Formula  Symmetry  Case  Functional  Result
Ga6LiTi  P4/mmm  spin-orbit: if heavy  r2SCAN meta-GGA  lowest principal value of ρ_e-ph at room temperature from r2SCAN with any correction for spin-orbit interaction 26.02 μΩ·cm; r2SCAN electrical resistivity anisotropy ratio (max/min, including any SOC correction) 1.62; phonon-limited electrical resistivity at 77 K from the Ziman formula 5.82 μΩ·cm; phonon-limited TCR at room temperature (r2SCAN, including any SOC correction) 0.351 % per K; electron Drude lifetime τ_D at room temperature from r2SCAN, with spin–orbit correction if any 4.5 fs; bare plasma frequency from the r2SCAN functional, after any correction for spin-orbit effects 6.02 eV
Sr4Nb3O10  I4/mmm  -  r2SCAN+rVV10  net magnetization 0.0 Bohr magnetons per atom
rhombohedral cadmium metastannate  -  -  GLLB-SC  calculated minimum direct gap minus fundamental gap from GLLB-SC 0.05 eV
InSbSeZn  R3m  -  r2SCAN+rVV10  net magnetization 0.0 Bohr magnetons per atom